Sr2SnBiP in P21/m, #11, Mössbauer hyperfine parameters of 119Sn
functional: r²SCAN+rVV10
isomer shift (IS) at the Sn site relative to CaSnO3 or SnO2: 2.17 mm/s
electric quadrupole splitting at the tin nucleus: 1.00 mm/s
EFG Vzz (Sn): -12.0 ×10²¹ V/m²
EFG asymmetry parameter η at the Sn site: 0.15

Rb2HgBr in Cmcm, #63
functional: r²SCAN+rVV10
L* (CIELAB colour): 44
CIELAB a*: 5
b* value: 17
CIELAB chroma: 18